- Si–N bond cleavage in the silicon nitride cluster model Si(NH2)(OH)2-NHSiH3 by HF with H3PO4 in aqueous solution, reactants plus 3 explicit H2O, preformed etchant complex conc. 1 M, associative mechanism: ωB97M-V/SMD//B3LYP-D4 (remark: this method missed its lab check; no saddle was found, so a constrained structure stands in for it) G_rel of the 6th TS (Si–N bond scission, T = 25 °C, zero at separated reactants) -33.8 kJ/mol